First-principles data

Hg2SnGeAs4 (I-4) was studied in r2SCAN+rVV10, where its elongation of the equilibrium shape equals 1.01, its flatness of the equilibrium shape equals 1, its share of the equilibrium shape on its main form of face equals 25 %, its mean surface energy of the equilibrium shape equals 0.61 J/m², its formation energy of a 5 nm particle equals 0.113 eV per atom and its sphericity of the equilibrium shape equals 0.97.
cesium calcium bromide (Pnma) was studied in r2SCAN+rVV10, where its density equals 3.91 g/cm³ and its cohesive energy equals 3.74 eV/atom. Experimentally, CsCaBr3 (Pm-3m) has a density of 3.72 g/cm³ (Eu2+-doped).